DFT results

Task: estimate the transition-state theory on RPBE with r2SCAN+rVV10's prefactor result for an isolated Fe adatom at the A step of stepped Cu(111) (square microfacet) (remark: the same calculation in r2SCAN+rVV10 missed its lab check on barriers).
Answer: rate per path of hopping along the step's foot (25 °C) 7.6e+07 s⁻¹, rate per path of hopping along the step's foot (100 °C) 6.4e+08 s⁻¹, rate per path of hopping along the step's foot (250 °C) 7.2e+09 s⁻¹ and rate per path of hopping along the step's foot (400 °C) 2.7e+10 s⁻¹